optPBE-vdW predicts that HfPt₄In (space group P2₁/m) has a density of states within about 0.4 eV of the Fermi level of 0.366 states/eV per atom.